First-principles data

r²SCAN gives CaCu4Ga2 (space group P42/mnm) a density of 6.75 g/cm³, an energy above competing phases of 43 meV/atom, a cohesive energy of 3.55 eV/atom and a states at Fermi level of 0.39 per eV per atom.

r²SCAN predicts that hexagonal Zn$_4$Ni$_3$ (space group #176) has a density of 8.68 g/cm³, an energy above competing phases of 66 meV/atom, a cohesive energy of 2.99 eV/atom and a states at Fermi level of 0.48 per eV per atom.

r2SCAN+rVV10 predicts that ThCl2 (space group P63/mmc) has a density of 6.14 g/cm³, an energy above competing phases of 69 meV/atom and a cohesive energy of 5.08 eV/atom.

r²SCAN predicts that MgGa2SiN4 (space group I-42m) has a density of 4.70 g/cm³, an energy above competing phases of 29 meV/atom and a cohesive energy of 4.88 eV/atom.

r²SCAN gives orthorhombic Sn$_3$MgSr$_3$ (space group #59) a density of 4.64 g/cm³, an energy above competing phases of 13 meV/atom, a cohesive energy of 3.14 eV/atom and a states at Fermi level of 0.31 per eV per atom.

r²SCAN predicts that orthorhombic NiLu (space group #62) has a density of 10.53 g/cm³, an energy above competing phases of -48 meV/atom, a cohesive energy of 4.94 eV/atom and a states at Fermi level of 0.58 per eV per atom.

r2SCAN+rVV10 gives defect chalcopyrite mercury indium selenide a density of 6.20 g/cm³, an energy above competing phases of -22 meV/atom and a cohesive energy of 2.98 eV/atom. In experiments on it, the density is 6.3 g/cm³ (defect chalcopyrite).

r²SCAN predicts that monoclinic Hg$_{17}$Mg$_{18}$PbS$_{36}$ (space group #5) has a density of 4.91 g/cm³, an energy above competing phases of 48 meV/atom and a cohesive energy of 2.98 eV/atom.

r²SCAN predicts that monoclinic GaCo$_2$Fe$_8$ (space group #12) has a density of 8.13 g/cm³, an energy above competing phases of 45 meV/atom, a cohesive energy of 4.60 eV/atom and a states at Fermi level of 0.45 per eV per atom.

r²SCAN gives BaPr₂PdO₅ (space group P4/mbm, No. 127) a density of 7.30 g/cm³ and an energy above competing phases of -36 meV/atom.

r²SCAN gives cubic V$_2$ZnO$_4$ (space group #227) a density of 5.26 g/cm³, an energy above competing phases of -38 meV/atom and a cohesive energy of 5.57 eV/atom. In the lab, V2ZnO4 (Fd-3m) shows a density of 5.17 g/cm³ (spinel, X-ray density).

r2SCAN+rVV10 gives TlLuTe2 (space group R-3m) a density of 7.99 g/cm³, an energy above competing phases of -50 meV/atom and a cohesive energy of 4.14 eV/atom. As measured, it has a density of 7.73 g/cm³ (α-NaFeO2 type, X-ray density).